First-principles data

## Bi2GeO5 [Cmc21], +1% biaxial strain in the (100) plane
r2SCAN results
electron band mass: 0.51 m_e

## SO₂ [Aea2], under 0.5 GPa pressure
HSE06+D3 results
electron band mass: 2.48 m_e

## Fr₃CuAg₂Bi₂ [P1̄], ordered, space group P1̄, 33% unlike pairs
PBEsol results
electron band mass: 0.17 m_e

## InSbSSe₂ [P3m1]
LDA results
electron band mass: 0.17 m_e

## C₂₈H₂₄N₂O₄S₄ [P1̄], under 1 GPa pressure
r2SCAN+D3(BJ) results
electron band mass: 1.87 m_e

## Ta2SnO6 [C2/m], -1.6% biaxial strain in the (001) plane
PBEsol results
electron band mass: 0.90 m_e

## wurtzite CdSe, under +2.25% shear between [0001] and [112̄0]
PBEsol results
electron band mass: 0.05 m_e
lab value: unstrained CdSe (P63mc): electron mass 0.13 m_e (at Γ)

## C₁₆H₆Cl₂N₄ [P2₁/c]
r2SCAN results
electron band mass: 2.52 m_e